parallel-stacked WSi2N4 bilayer on the sliding path from AbBcBbA BcCaCcB to AbBcBbA CaAbAaC stacking, with +4% biaxial strain applied, stacking notation starts at the bottom, capitals mark anions | rev-vdW-DF2 (remark: not checked against measurements) | Frenkel-Kontorova shear soliton energy: 1.704 eV/nm | formation energy of a tensile domain wall within the FK model: 2.708 eV/nm | tensile DW width (FK model): 9.99 nm
a parallel bilayer of MoSi2N4 sliding from AbBcBbA BcCaCcB to AbBcBbA CaAbAaC stacking, at +2% biaxial strain, sites lettered from the bottom, anions in capitals | optB86b-vdW (remark: not checked against measurements) | Frenkel-Kontorova shear soliton energy: 1.600 eV/nm | formation energy of a tensile domain wall within the FK model: 2.622 eV/nm | tensile DW width (FK model): 10.96 nm
WSSe bilayer on the AbA BcB-to-AbA CaC sliding path, upper layer Se-W-S and lower layer S-W-Se (bottom to top), with +4% biaxial strain applied, stacking notation starts at the bottom, capitals mark anions | rev-vdW-DF2 (remark: not checked against measurements; sensitive to the choice of valence shells) | Frenkel-Kontorova shear soliton energy: 0.871 eV/nm | formation energy of a tensile domain wall within the FK model: 1.379 eV/nm | tensile DW width (FK model): 5.82 nm
antiparallel-stacked CdI2 bilayer (interlayer sliding, AbC AcB → AbC BaC), atomic planes listed from the bottom, A/B/C for anions and a/b/c for cations | rev-vdW-DF2 (remark: not checked against measurements; sensitive to the choice of valence shells) | Frenkel-Kontorova shear soliton energy: 0.414 eV/nm | formation energy of a tensile domain wall within the FK model: 0.713 eV/nm | tensile DW width (FK model): 4.79 nm